Computed values

## yttrium cobalt germanide YCo2Ge2 (space group #139)
r²SCAN results
enthalpy of formation: -0.56 eV/atom

## Sr2SbTe2F3 (space group P4/nmm)
rev-vdW-DF2 results
enthalpy of formation: -2.52 eV/atom

## zirconium beryllium hydride ZrBe2H2 (space group #164)
r²SCAN results
enthalpy of formation: -0.32 eV/atom

## lithium tin selenide Li2SnSe3 (space group #9)
r2SCAN+rVV10 results
enthalpy of formation: -0.95 eV/atom

## CsLiN3OH (space group #62)
r²SCAN results
enthalpy of formation: -0.75 eV/atom

## Ta2V3Ga intermetallic (space group #166)
r²SCAN results
enthalpy of formation: -0.19 eV/atom

## Zr3Ga intermetallic (space group #82)
GGA-PBE results
enthalpy of formation: -0.32 eV/atom

## tin(II) bromide iodide (space group #14)
rev-vdW-DF2 results
enthalpy of formation: -0.65 eV/atom

## cadmium tin selenide Cd2SnSe3 (space group #160)
LDA results
enthalpy of formation: -0.47 eV/atom

## ordered Sr0.5Ca0.5 (space group #221)
r²SCAN results
enthalpy of formation: 0.03 eV/atom

## potassium cobalt titanium oxide KCoTiO4 (space group #28)
r2SCAN+rVV10 results
enthalpy of formation: -2.39 eV/atom

## Tl3Cu2Se3 (space group P4mm)
r²SCAN results
enthalpy of formation: -0.32 eV/atom

## AuAsTe (space group P213)
r2SCAN+rVV10 results
enthalpy of formation: 0.03 eV/atom

## calcium tungstate (space group #13)
r²SCAN results
enthalpy of formation: -2.84 eV/atom
lab value: CaWO4 (I41/a): formation enthalpy = -392.5 kcal/mol (298 K)

## Y3LiSiS7 (space group #173)
r²SCAN results
enthalpy of formation: -1.92 eV/atom

## ordered RbHg0.5Zn0.5P (space group #44)
r2SCAN+rVV10 results
enthalpy of formation: -0.45 eV/atom

## scandium ruthenium boride ScRuB4 (space group #65)
r²SCAN results
enthalpy of formation: -0.68 eV/atom

## cubic rubidium germanium bromide
r²SCAN results
enthalpy of formation: -1.17 eV/atom

## BaBC3N3 (space group #167)
r²SCAN results
enthalpy of formation: -0.33 eV/atom

## cesium pentatitanate (space group #12)
r²SCAN results
enthalpy of formation: -3.14 eV/atom

## Ca3BN4 (space group #123)
r²SCAN results
enthalpy of formation: -1.11 eV/atom

## HgCdO2 (space group C2/m)
r2SCAN+D4 results
enthalpy of formation: -0.89 eV/atom

## GaCaSiH (space group #129)
r²SCAN results
enthalpy of formation: -0.38 eV/atom

## Zr5Sn3N (space group P63/mcm)
r²SCAN results
enthalpy of formation: -0.95 eV/atom

## NaK2B3O6 (space group #15)
r²SCAN results
enthalpy of formation: -2.44 eV/atom

## IST (space group #164)
r2SCAN+rVV10 results
enthalpy of formation: -0.31 eV/atom

## TaRbOCl4 (space group #13)
r2SCAN+rVV10 results
enthalpy of formation: -2.19 eV/atom

## Ra2Pd2Tl (space group Immm)
r²SCAN results
enthalpy of formation: -0.44 eV/atom

## lanthanum iridium iodide La2IrI (space group #194)
r2SCAN+rVV10 results
enthalpy of formation: -1.23 eV/atom

## magnesium beryllium chloride MgBeCl4 (space group #63)
HSE06 results
enthalpy of formation: -1.71 eV/atom

## Bi2Br3Cl3 (space group P3)
r2SCAN+rVV10 results
enthalpy of formation: -0.99 eV/atom

## LiIn2SbO6 (space group Pmn21)
r²SCAN results
enthalpy of formation: -1.86 eV/atom